## Cd2SiS4 in I-4, temperature: 600, bands: hse06, carriers: holes, doping: 19
strained cells' levels (r2SCAN, without spin-orbit coupling) results
hole deformation potential: 1.4 eV

## ZrHf5N5 in C2/m
r2SCAN results
intraband plasma energy at the r2SCAN level: 4.11 eV
ρ(300 K) for 8 nm × 8 nm wire from r2SCAN: 56.3 μΩ·cm
electrical resistivity due to phonon scattering at 77 K, calculated with Ziman's formula and the r2SCAN functional: 4.30 μΩ·cm
Drude relaxation time at 300 K (r2SCAN): 7.8 fs
temperature coefficient of resistivity (TCR) due to electron-phonon scattering at 300 K: 0.423 % per K
resistivity anisotropy ρ_max/ρ_min (r2SCAN): 1.45